Simulation summary

Task: estimate the r²SCAN+rVV10 result for the (130) face of Ba(C6H4O2N)(NO3) (P-1, No. 2).
Answer: surface energy γ 0.28 J/m^2

Task: estimate the rev-vdW-DF2 result for B4COCl6 (R3m, No. 160).
Answer: theoretical density 1.85 g/cm³ and formation energy with respect to competing phases 317 meV per atom

Q: What does PBEsol+DMFT at 600 K, paramagnetic give for Sr16Fe16O47 (I4/mmm, No. 139)?
A: The highest DMFT-calculated instantaneous local moment along the quantization axis is 4.16 Bohr magnetons, the maximum persistent local moment μ_loc (one Cartesian component, paramagnetic DMFT) is 4.04 Bohr magnetons and the paramagnetic DFT+DMFT gap is 0.0 eV.

Q: What does r2SCAN give for Cs2TiS3 (Cmcm)?
A: The theoretical density is 3.60 g/cm³, the formation energy with respect to competing phases is -67 meV per atom and the cohesive energy (E_coh) is 4.12 eV/atom.